First-principles data

When monoclinic CsCu3TiSe4 (P2) is calculated with r²SCAN, the volume per atom is 27.5 Å3/atom. When a (0 0 1)-oriented surface of orthorhombic HoPt (Pnma) is calculated with r²SCAN, the surface energy per unit area is 1.34 J/m². We ran r²SCAN on cubic Ta2Ir6B (Fm-3m) and found that its volume per atom is 14.1 Å3/atom. We ran r²SCAN on orthorhombic ScMg2Zn (Pmma) and found that its formation enthalpy is -0.15 eV/atom. We ran HSE06, on the structure from r²SCANh on SrTa2O6 (Pnma) and found that its high-frequency dielectric constant (HSE06) is 4.19. When rhombohedral Y5Bi4Se (R-3m) is calculated with r²SCAN+rVV10, the spectral bandwidth of optical hyperbolicity is 0.13 eV, the metric chroma (C*) is 2, the color coordinate L* is 69, the CIE a* is -1, the CIELAB yellow-blue coordinate b* is -2 and the minimum plasma energy over polarizations is 1.62 eV. We ran r²SCAN+rVV10 on rhombohedral Sc2TeI2 (R-3m) and found that its total magnetic moment per atom is 0.00 μB per atom. We ran phonons alone in r²SCAN, at 300 K on Sc2TiN3 (I4/mmm) and found that its electron mean free path λ at 300 K (r2SCAN, with any SOC correction) is 8.4 nm and its phonon-limited electrical resistivity at 300 K is 18.56 μΩ cm. When trigonal MgSb4Te7 (P-3m1) is calculated with AMSET without the carriers' screening of phonons (r²SCAN's bands fitted to HSE06's, with spin-orbit coupling), the hole POP scattering rate at 600 K (undoped crystal) is 72.1 per ps. When Ag2GeS3 (Cmc21) is calculated with r²SCAN's bands fitted to HSE06's (with spin-orbit coupling), the bandgap of the input band structure (HSE06 with SOC) is 1.76 eV. We ran r²SCAN on orthorhombic Ba3NiO4 (Pbam) and found that its crystal density is 6.12 g/cm^3, its decomposition energy (negative if stable) is 183 meV per atom and its cohesive energy of the solid is 4.98 eV/atom. When monoclinic NaSm3Ti2Sb2O14 (P2/c) is calculated with r²SCAN, the phonon mean free path at 50% cumulative lattice thermal conductivity at 300 K (BTE, r2SCAN) is 12.2 nm and the four-phonon scattering fraction for heat-carrying modes at 300 K from the Boltzmann transport equation with r2SCAN is 15.4 %. We ran HSE06 on Cs3Ta(O2)4 (I-42m) and found that its volume per atom is 19.7 Å3/atom. When Tl2CdGeTe4 (I-42m) is calculated with HSE06, the static dielectric constant is 29.5. When hexagonal ZrFe3Si2 (P6/mmm) is calculated with r²SCAN, the total magnetic moment per atom is 0.00 μB per atom. We ran r²SCAN on Sc2Ti2O7 (C2/m) and found that its volume per atom is 13.1 Å3/atom.